Computed values

Q: What does r2SCAN give for rhombohedral octalithium plumbate (R-3, rhombohedral)?
A: The net moment is 0.00 μB/atom.

Task: estimate the r2SCAN+rVV10 result for orthorhombic indium selenide bromide (Pmmn, orthorhombic).
Answer: calculated band gap 1.40 eV

Task: estimate the r2SCAN result for orthorhombic Cs2TiP2 (Ibam, orthorhombic).
Answer: volume 35.4 Å³/atom

Task: estimate the PBEsol result for tetragonal Hf2ReIr (P4/mmm, tetragonal).
Answer: phonon-limited resistivity at 300 K along the best direction 9.44 μΩ cm, ratio of the highest to the lowest resistivity by direction 1.57, phonon-limited resistivity at 77 K by Ziman's formula 1.89 μΩ cm, rise of the phonon-limited resistivity with temperature at 300 K 0.353 % per K, Drude lifetime of the electrons at 300 K 31.6 fs and plasma energy in PBEsol 3.80 eV